Computed values

Within DFT-r2SCAN, SrCaH2Cl2 (P4mm) is found to have an electron density of states mass of 0.61 m_e, an effective density of conduction states at 300 K of 1.2e+19 per cm³, a distance to the next conduction band of 0.89 eV, a hole mass of 7.2 m_e, a hole density of states mass of 11 m_e and an effective density of valence states at 300 K of 9e+20 per cm³.
Within r2SCAN shifted to the HSE06 gap, F7 Tl3 Zn2 (I4/mmm, No. 139) is found to have a refractive index at long wavelengths of 1.85, an electronic permittivity of 3.42, a refractive index at 589 nm of 1.89, a birefringence at long wavelengths of 0.005, a birefringence at 589 nm of 0.006 and a Abbe number of 28.